compound & space group & case & method & remark & result \\
\hline
alpha-quartz SiO2 & P3221 & Al on Si's site next to Ge on Si's site, charge -1, C1 symmetry & r2SCAN & - & mean distance from Al to 4 O neighbours (for the defect's Al) 1.734 Å; net spin moment 0 μB \\
low-density a-InGaZnO$_4$ (ρ = 5.24 g/cm³) & - & Ga atom (bonded to 4 O at 1.82 to 1.88 Å), sample 6, generated by quenching, no defect introduced & LAK on r2SCAN geometries & such values missed their lab check; a learned potential made the glass & quadrupole coupling C_Q of ⁷¹Ga 11.4 MHz \\
reaction Ru(cyclo[C(C(CH3)2)CHCHC(CH3)CHCH])* → Ru* + cyclo[C(C(CH3)2)CHCHC(CH3)CHCH]* on Ru(10-11) & - & - & RPBE//rev-vdW-DF2 & - & activation barrier from the adsorbed reactant 1.40 eV \\
an isolated pair of neutral Kr and Pd atoms & - & lowest electronic state found, classical scattering by the repulsive part of the potential, by centre-of-mass energy & scalar-relativistic LDA & not checked against measurements & momentum-transfer cross section (at 100 eV) 4.57 Å²; momentum-transfer cross section (at 300 eV) 2.98 Å²; momentum-transfer cross section (at 1000 eV) 1.68 Å²; momentum-transfer cross section (at 3000 eV) 0.878 Å² \\
hydroxylated monoclinic HfO$_2$ (-111) facet with 2.3 terminal OH and 2.3 μ-OH groups per nm² & - & surface Hf atom (bonded to 6 O, and to N of the adsorbate; 1.8 Å below the adsorbate-free surface's top heavy atom) beside intact adsorbed BuNH2, adsorbed at an areal density of 0.76/nm² & PBEsol ΔSCF on r2SCAN+rVV10 geometries & its lab check passed, but had no case like this; its calibration, in a metal, may not carry over; less sure for a transition metal in a compound & core-level Hf 4f7/2 binding energy (from the vacuum level of the adsorbate-free surface, calibrated to one measured line) 21.04 eV \\